{"formula": "Lu₂Pt₁₀AsP", "sg": "I4/mmm, tetragonal", "xc": "PET-MAD-S 1.6 (machine-learned potential)", "formation energy from the elements [eV atom⁻¹]": -0.82}
{"formula": "Cd4HgO5", "sg": "C2/m", "case": "(100) surface, 19.3 Å film", "xc": "MACE-MPA-0 (machine-learned potential)", "γ_surf [J/m2]": 1.09}